Simulation summary

Sc3Se in No. 62, In(Sc) center (14-fold site), sublattice concentration 1/24 by r2SCAN+SOC (remark: doubtful: it includes the strain energy of another functional's geometry) → substitution energy -0.03 eV